ωB97M-V//ωB97X-D3(BJ) predicts that the gas-phase dissociative electron attachment e⁻ + HtBu-amd → CH3C(NH)NC(CH3)3⁻ + tBu (parent molecule: N,N'-di-tert-butylacetamidine) (remark: not checked against measurements) has a thermochemical threshold energy at 0 K of 1.23 eV.
B2GP-PLYP-D3(BJ)//ωB97X-D3(BJ) gives the gas-phase dissociative electron attachment e⁻ + SnMe3(NH2) → SnMe2(NH2) + CH3⁻ (remark: not checked against measurements) a thermochemical threshold energy at 0 K of 2.84 eV.
ωB97M-V//ωB97X-D3(BJ) gives the gas-phase dissociative ionization e⁻ + Hf(OMe)4(CO) → Hf(OMe)4⁺ + CO + 2 e⁻ (remark: not checked against measurements) a thermochemical threshold energy at 0 K of 9.22 eV.
ωB97M-V//ωB97X-D3(BJ) predicts that the gas-phase ion-pair dissociation e⁻ + CH2ClCH2Cl → CH2ClCH2⁺ (rearranged) + Cl⁻ + e⁻ (parent molecule: 1,2-dichloroethane) (remark: not checked against measurements) has a thermochemical threshold energy at 0 K of 7.54 eV.
r2SCAN-D4//ωB97X-D3(BJ) predicts that electron-impact ion-pair formation from gas-phase WOI giving WI⁺ and O⁻ (remark: not checked against measurements) has a thermochemical threshold energy at 0 K of 13.73 eV.
ωB97M-V//ωB97X-D3(BJ) gives the gas-phase dissociative electron attachment e⁻ + SiMeBr3 → SiMeBr2 + Br⁻ (remark: not checked against measurements) a thermochemical threshold energy at 0 K of 0.73 eV.
ωB97M-V//ωB97X-D3(BJ) predicts that the gas-phase electron-impact dissociative ionization ZrF3(OH) + e⁻ → F⁺ + ZrF2(OH) + 2e⁻ (remark: not checked against measurements) has a thermochemical threshold energy at 0 K of 24.14 eV.
r2SCAN-D4//ωB97X-D3(BJ) predicts that the Te(SiH3)⁺ + H + 2e⁻ channel in electron ionization of gaseous TeH(SiH3) (remark: not checked against measurements) has a thermochemical threshold energy at 0 K of 11.20 eV.
ωB97M-V//ωB97X-D3(BJ) predicts that the gas-phase dissociative ionization e⁻ + GeMe(OH)3 → Ge(OH)3 + CH3⁺ + 2 e⁻ (remark: not checked against measurements) has a thermochemical threshold energy at 0 K of 13.21 eV.
r2SCAN-D4//ωB97X-D3(BJ) predicts that the gas-phase dissociative ionization e⁻ + InMe(NEtMe) → InMe + NEtMe⁺ (rearranged) + 2 e⁻ (remark: not checked against measurements) has a thermochemical threshold energy at 0 K of 6.43 eV.
CCSD(T)//ωB97X-D3(BJ) gives the gas-phase dissociative ionization e⁻ + GeEtCl2 → GeCl2⁺ + C2H5 + 2 e⁻ (remark: not checked against measurements) a thermochemical threshold energy at 0 K of 11.34 eV.
r2SCAN-D4//ωB97X-D3(BJ) gives the gas-phase dissociative ionization e⁻ + n-C5H12 → CH3CH2CHCH2CH3 + H⁺ + 2 e⁻ (parent molecule: pentane) a thermochemical threshold energy at 0 K of 17.52 eV.
r2SCAN-D4//ωB97X-D3(BJ) predicts that the gas-phase dipolar dissociation e⁻ + Nb(NH2) → Nb⁺ + NH2⁻ + e⁻ (remark: not checked against measurements; an atom's spin-orbit lowering may be too small) has a thermochemical threshold energy at 0 K of 10.30 eV.
ωB97M-V//ωB97X-D3(BJ) gives the gas-phase dissociative ionization e⁻ + VCl3(SMe) → VCl3 + SMe⁺ + 2 e⁻ (remark: not checked against measurements) a thermochemical threshold energy at 0 K of 11.21 eV.
B2GP-PLYP-D3(BJ)//ωB97X-D3(BJ) gives the gas-phase dissociative electron attachment e⁻ + MoCl2(NCMe)2 → MoCl(NCMe)2 + Cl⁻ (NCMe: acetonitrile) (remark: not checked against measurements) a thermochemical threshold energy at 0 K of 1.13 eV.
B2GP-PLYP-D3(BJ)//ωB97X-D3(BJ) predicts that the gas-phase reaction e + TiCl4(PH3) → PH3⁺ + TiCl4 + 2e (remark: not checked against measurements) has a thermochemical threshold energy at 0 K of 9.93 eV.
r2SCAN-D4//ωB97X-D3(BJ) gives the gas-phase dissociative ionization e⁻ + TaCl5(py) → TaCl4(py) + Cl⁺ + 2 e⁻ (py: pyridine) (remark: not checked against measurements) a thermochemical threshold energy at 0 K of 16.94 eV.
r2SCAN-D4//ωB97X-D3(BJ) predicts that electron-impact ion-pair formation from gas-phase RhH(PF3)4 giving Rh(PF3)4⁺ and H⁻ (remark: not checked against measurements) has a thermochemical threshold energy at 0 K of 9.38 eV.
ωB97M-V//ωB97X-D3(BJ) predicts that the gas-phase dissociative ionization e⁻ + MoCpCl → MoCl⁺ + Cp + 2 e⁻ (remark: not checked against measurements) has a thermochemical threshold energy at 0 K of 11.83 eV.
r2SCAN-D4//ωB97X-D3(BJ) gives the gas-phase electron-impact dissociative ionization PbF + e⁻ → F⁺ + Pb + 2e⁻ (remark: not checked against measurements; an atom's spin-orbit lowering may be too small) a thermochemical threshold energy at 0 K of 21.71 eV.
CCSD(T)//ωB97X-D3(BJ) gives the gas-phase ion-pair formation e⁻ + MoF2Cl2 → MoF2Cl⁺ + Cl⁻ + e⁻ (remark: not checked against measurements) a thermochemical threshold energy at 0 K of 8.98 eV.
ωB97M-V//ωB97X-D3(BJ) gives the gas-phase electron-impact dissociative ionization CH3CHF2 + e⁻ → H⁺ + CHF2CH2 + 2e⁻ (parent molecule: 1,1-difluoroethane) a thermochemical threshold energy at 0 K of 17.89 eV.
PBE0-D3(BJ)//ωB97X-D3(BJ) gives the gas-phase dissociative electron attachment e⁻ + HfEtCl → HfEt + Cl⁻ (remark: not checked against measurements; the spin-orbit correction may lower a closed shell slightly too much) a thermochemical threshold energy at 0 K of 1.68 eV.
r2SCAN-D4//ωB97X-D3(BJ) predicts that the BrF3⁺ + F + 2e⁻ channel in electron ionization of gaseous BrF4 (remark: not checked against measurements) has a thermochemical threshold energy at 0 K of 13.32 eV.
CCSD(T)//ωB97X-D3(BJ) predicts that the gas-phase ion-pair formation e⁻ + benzotriazole → C6H4N3⁺ (SMILES c1ccc2c(c1)[N]N=N2) + H⁻ + e⁻ (remark: not checked against measurements; a ground state's spin is unsure) has a thermochemical threshold energy at 0 K of 12.69 eV.
ωB97M-V//ωB97X-D3(BJ) predicts that the ZrF4⁻ + H2O channel of dissociative attachment to ZrF4(OH2) in the gas phase (remark: not checked against measurements) has a thermochemical threshold energy at 0 K of 0.16 eV.
r2SCAN-D4//ωB97X-D3(BJ) gives the reaction WCl4Br(g) + e⁻ → WCl3Br⁻(g) + Cl(g) (remark: not checked against measurements) a thermochemical threshold energy at 0 K of 0.91 eV.
r2SCAN-D4//ωB97X-D3(BJ) predicts that the gas-phase dissociative electron attachment e⁻ + GeCl(NH2)3 → GeCl(NH2)2⁻ + NH2 (remark: not checked against measurements) has a thermochemical threshold energy at 0 K of 1.11 eV.
PBE0-D3(BJ)//ωB97X-D3(BJ) gives the loss of Cl⁻ from SnHCl2 on gas-phase electron attachment to leave neutral SnHCl (remark: not checked against measurements) a thermochemical threshold energy at 0 K of -1.00 eV.
B2GP-PLYP-D3(BJ)//ωB97X-D3(BJ) gives the gas-phase dissociative electron attachment e⁻ + GaMe2(acac) → GaMe(acac) + CH3⁻ (acac: acetylacetonato) (remark: not checked against measurements) a thermochemical threshold energy at 0 K of 3.39 eV.
B2GP-PLYP-D3(BJ)//ωB97X-D3(BJ) predicts that the gas-phase dissociative ionization e⁻ + SnMe2(OH)2 → SnMe(OH)2 + CH3⁺ + 2 e⁻ (remark: not checked against measurements) has a thermochemical threshold energy at 0 K of 12.61 eV.
ωB97M-V//ωB97X-D3(BJ) gives the gas-phase dissociative ionization e⁻ + GeMe3(acac) → GeMe3 + acac⁺ (rearranged) + 2 e⁻ (acac: acetylacetonato) (remark: not checked against measurements) a thermochemical threshold energy at 0 K of 11.65 eV.